BEEF-vdW on rev-vdW-DF2 geometries predicts that an ordered monolayer of the amine C10H6F17N (R-NH2 → RNH2*, R = 1H,1H,2H,2H-perfluorodecyl) on pristine Re(0001) (remark: not checked against measurements; a small difference, which magnifies errors) has a differential reaction energy per molecule from 2.54 to 3.05 molecules/nm² (negative = favorable) of 0.0 eV and a differential reaction energy per molecule from 3.05 to 3.81 molecules/nm² (negative = favorable) of -2.1 eV.

optB88-vdW on rev-vdW-DF2 geometries predicts that an ordered monolayer of the phosphonic acid C4H11O3P (R-PO(OH)2 → RPO3H* + H*, R = butyl, H* on a surface anion) on bare tetragonal SrTiO3(001), SrO-ended (remark: not checked against measurements; a small difference, which magnifies errors; at one density or more, protons moved, so the layer isn't quite the equation's product) has a differential reaction energy per molecule from 3.30 to 4.95 molecules/nm² (negative = favorable) of -2.8 eV.

rev-vdW-DF2 gives an ordered monolayer of the carboxylic acid C8H8O2 (R-COOH → RCOO* + H*, R = benzyl, H* on a surface anion) on clean rutile SnO2 (110) surface (remark: not checked against measurements; sensitive to the slab's thickness; a small difference, which magnifies errors; at one density or more, not every molecule is bonded to the surface; at one density or more, protons moved, so the layer isn't quite the equation's product) a differential reaction energy per molecule from 3.11 to 4.66 molecules/nm² (negative = favorable) of -0.9 eV.

r2SCAN+rVV10 on rev-vdW-DF2 geometries predicts that an ordered monolayer of the thiol C11H24OS (R-SH → RS* + ½ H2, R = 11-hydroxyundecyl) on pristine Ag(111) (remark: not checked against measurements; without the metal adatoms that real thiolates bind; a small difference, which magnifies errors) has a differential reaction energy per molecule from 3.97 to 4.63 molecules/nm² (negative = favorable) of -1.8 eV and a differential reaction energy per molecule from 4.63 to 5.56 molecules/nm² (negative = favorable) of -1.7 eV.

optB88-vdW on rev-vdW-DF2 geometries predicts that an ordered monolayer of the alcohol C8H18O (R-OH → RO* + H*, R = octyl, H* on a surface anion) on clean rutile GeO2 (110) surface (remark: not checked against measurements; sensitive to the slab's thickness; a small difference, which magnifies errors; at one density or more, protons moved, so the layer isn't quite the equation's product) has a differential reaction energy per molecule from 2.80 to 3.74 molecules/nm² (negative = favorable) of -2.1 eV and a differential reaction energy per molecule from 3.74 to 4.20 molecules/nm² (negative = favorable) of -1.0 eV.

BEEF-vdW on rev-vdW-DF2 geometries gives an ordered monolayer of the amine C6H7N (R-NH2 → RNH2*, R = phenyl) on bare Pd(111) (remark: not checked against measurements; r2SCAN+rVV10's magnetism here may be an artefact; a small difference, which magnifies errors; at one density or more, not every molecule is bonded to the surface) a differential reaction energy per molecule from 3.81 to 4.36 molecules/nm² (negative = favorable) of -0.7 eV.

BEEF-vdW on rev-vdW-DF2 geometries predicts that an ordered monolayer of the thiol C6H6S (R-SH → RS* + H*, R = phenyl, H* on a surface anion) on Al2O3(1-102) (α phase, clean surface) (remark: not checked against measurements; a small difference, which magnifies errors) has a differential reaction energy per molecule from 2.74 to 4.11 molecules/nm² (negative = favorable) of -0.9 eV.

rev-vdW-DF2 predicts that an ordered monolayer of the phosphonic acid C2H7O3P (R-PO(OH)2 → RPO3H* + H*, R = ethyl, H* on a surface anion) on clean GaN(10-10) surface (remark: not checked against measurements; a small difference, which magnifies errors; at one density or more, protons moved, so the layer isn't quite the equation's product) has a differential reaction energy per molecule from 2.43 to 3.04 molecules/nm² (negative = favorable) of -5.8 eV and a differential reaction energy per molecule from 3.04 to 4.06 molecules/nm² (negative = favorable) of -1.7 eV.

rev-vdW-DF2 gives an ordered monolayer of the phosphonic acid C6H7O3P (R-PO(OH)2 → RPO3H* + ½ H2, R = phenyl) on pristine Nb(110) (remark: not checked against measurements; a small difference, which magnifies errors; at one density or more, a ring has leant over, and binds through its carbons; at one density or more, a proton has passed between the heads, so the equation gives their average form) a differential reaction energy per molecule from 3.72 to 4.34 molecules/nm² (negative = favorable) of -1.2 eV.

optB88-vdW on rev-vdW-DF2 geometries gives an ordered monolayer of the alkene C14H28 (Si-H* + R-CH=CH2 → Si-CH2CH2R*, R = dodecyl) on hydrogen-terminated silicon (110) surface with a single hydrogen atom on every outermost silicon atom (remark: not checked against measurements; a small difference, which magnifies errors) a differential reaction energy per molecule from 3.19 to 4.79 molecules/nm² (negative = favorable) of -2.8 eV.

optB88-vdW on rev-vdW-DF2 geometries predicts that an ordered monolayer of the carboxylic acid C7H6O2 (R-COOH → RCOO* + ½ H2, R = phenyl) on unpassivated θ-TaN(0001), Ta-terminated (remark: not checked against measurements; the uncoated surface has a lower, rebuilt form; a small difference, which magnifies errors; at one density or more, a carboxylate has bent over, and binds through its carbon too; at one density or more, a packing with broken molecules is lower, so the layer may not last; at one density or more, a ring has leant over, and binds through its carbons) has a differential reaction energy per molecule from 3.84 to 4.48 molecules/nm² (negative = favorable) of -2.7 eV.

BEEF-vdW on rev-vdW-DF2 geometries predicts that an ordered monolayer of the sulfonic acid C12H26O3S (R-SO3H → RSO3* + H*, R = dodecyl, H* on a surface anion) on clean AlN(10-10) surface (remark: not checked against measurements; a small difference, which magnifies errors) has a differential reaction energy per molecule from 2.59 to 3.24 molecules/nm² (negative = favorable) of -5.8 eV and a differential reaction energy per molecule from 3.24 to 4.32 molecules/nm² (negative = favorable) of -2.8 eV.

r2SCAN+rVV10 on rev-vdW-DF2 geometries predicts that an ordered monolayer of the silanetriol C12H25F3O3Si (O-H* + R-Si(OH)3 → O-Si(OH)2R* + H2O, R = 12,12,12-trifluorododecyl) on 4H-SiC(0001), with one OH on each top Si atom (remark: not checked against measurements; on the hexagonally stacked one of this polytype's two terraces; the silanes aren't cross-linked; a small difference, which magnifies errors) has a differential reaction energy per molecule from 3.49 to 4.07 molecules/nm² (negative = favorable) of -1.5 eV and a differential reaction energy per molecule from 4.07 to 4.88 molecules/nm² (negative = favorable) of 2.9 eV.

rev-vdW-DF2 gives an ordered monolayer of the thiol C4H10S (R-SH → RS* + H*, R = butyl, H* on a surface anion) on clean MgO(100) surface (remark: not checked against measurements; a small difference, which magnifies errors; at one density or more, protons moved, so the layer isn't quite the equation's product) a differential reaction energy per molecule from 3.25 to 3.79 molecules/nm² (negative = favorable) of -0.3 eV and a differential reaction energy per molecule from 3.79 to 4.55 molecules/nm² (negative = favorable) of -1.3 eV.

r2SCAN+rVV10 on rev-vdW-DF2 geometries gives an ordered monolayer of the alcohol C10H5F17O (R-OH → RO* + ½ H2, R = 1H,1H,2H,2H-perfluorodecyl) on pristine Au(111) (remark: not checked against measurements; without the herringbone reconstruction; a small difference, which magnifies errors) a differential reaction energy per molecule from 2.29 to 2.75 molecules/nm² (negative = favorable) of -0.1 eV and a differential reaction energy per molecule from 2.75 to 3.43 molecules/nm² (negative = favorable) of 0.0 eV.

r2SCAN+rVV10 on rev-vdW-DF2 geometries gives an ordered monolayer of the phosphonic acid C12H24F3O3P (R-PO(OH)2 → RPO3H* + ½ H2, R = 12,12,12-trifluorododecyl) on clean NiAl(110) surface (remark: not checked against measurements; a small difference, which magnifies errors) a differential reaction energy per molecule from 2.89 to 3.46 molecules/nm² (negative = favorable) of -2.9 eV and a differential reaction energy per molecule from 3.46 to 4.33 molecules/nm² (negative = favorable) of -3.8 eV.

optB88-vdW on rev-vdW-DF2 geometries gives an ordered monolayer of the thiol C12H23F3S (R-SH → RS* + ½ H2, R = 12,12,12-trifluorododecyl) on bare Rh(111) (remark: not checked against measurements; a small difference, which magnifies errors) a differential reaction energy per molecule from 3.22 to 4.02 molecules/nm² (negative = favorable) of -3.6 eV and a differential reaction energy per molecule from 4.02 to 4.60 molecules/nm² (negative = favorable) of -2.5 eV.

BEEF-vdW on rev-vdW-DF2 geometries predicts that an ordered monolayer of the alkyne C20H38 (R-C≡CH → RCC* + ½ H2, R = octadecyl) on pristine Ni(111) (remark: not checked against measurements; a small difference, which magnifies errors) has a differential reaction energy per molecule from 3.85 to 4.81 molecules/nm² (negative = favorable) of -1.2 eV and a differential reaction energy per molecule from 4.81 to 5.50 molecules/nm² (negative = favorable) of -2.0 eV.

r2SCAN+rVV10 on rev-vdW-DF2 geometries gives an ordered monolayer of the amine C18H39N (R-NH2 → RNH2*, R = octadecyl) on clean rutile TiO2 (110) surface (remark: not checked against measurements; sensitive to the slab's thickness; a small difference, which magnifies errors) a differential reaction energy per molecule from 2.61 to 3.49 molecules/nm² (negative = favorable) of -2.3 eV.

BEEF-vdW on rev-vdW-DF2 geometries predicts that an ordered monolayer of the phosphonic acid C11H23O3P (R-PO(OH)2 → RPO3H* + ½ H2, R = undec-10-enyl) on pristine Al(111) (remark: not checked against measurements; a thicker slab binds a little more weakly; a small difference, which magnifies errors) has a differential reaction energy per molecule from 3.63 to 4.15 molecules/nm² (negative = favorable) of -2.8 eV and a differential reaction energy per molecule from 4.15 to 4.84 molecules/nm² (negative = favorable) of -1.6 eV.

BEEF-vdW on rev-vdW-DF2 geometries gives an ordered monolayer of the phosphonic acid C4H11O3P (R-PO(OH)2 → RPO3H* + ½ H2, R = butyl) on bare WC(0001), ending in W (remark: not checked against measurements; a small difference, which magnifies errors) a differential reaction energy per molecule from 3.42 to 3.90 molecules/nm² (negative = favorable) of -3.1 eV and a differential reaction energy per molecule from 3.90 to 4.55 molecules/nm² (negative = favorable) of -3.3 eV.

r2SCAN+rVV10 on rev-vdW-DF2 geometries gives an ordered monolayer of the phosphonic acid C4H11O3P (R-PO(OH)2 → RPO3H* + ½ H2, R = butyl) on bare Ti(0001) (remark: not checked against measurements; r2SCAN+rVV10's magnetism here may be an artefact; a small difference, which magnifies errors; at one density or more, without spin, though the layer may be magnetic; at one density or more, a packing that reacted further is lower, so the layer may not last) a differential reaction energy per molecule from 3.37 to 3.85 molecules/nm² (negative = favorable) of -3.9 eV.

optB88-vdW on rev-vdW-DF2 geometries gives an ordered monolayer of the sulfonic acid C10H5F17O3S (R-SO3H → RSO3* + H*, R = 1H,1H,2H,2H-perfluorodecyl, H* on a surface anion) on bare m-ZrO2(001) surface (remark: not checked against measurements; the surface may rebuild to a lower form; a small difference, which magnifies errors; at one density or more, includes a rearrangement of the surface) a differential reaction energy per molecule from 1.86 to 2.48 molecules/nm² (negative = favorable) of -3.9 eV and a differential reaction energy per molecule from 2.48 to 3.73 molecules/nm² (negative = favorable) of -4.2 eV.

r2SCAN+rVV10 on rev-vdW-DF2 geometries predicts that an ordered monolayer of the carboxylic acid C13H10O2 (R-COOH → RCOO* + H*, R = biphenyl-4-yl, H* on a surface anion) on clean wurtzite ZnO(10-10) (remark: not checked against measurements; a small difference, which magnifies errors) has a differential reaction energy per molecule from 2.39 to 2.98 molecules/nm² (negative = favorable) of -3.5 eV and a differential reaction energy per molecule from 2.98 to 3.98 molecules/nm² (negative = favorable) of -2.2 eV.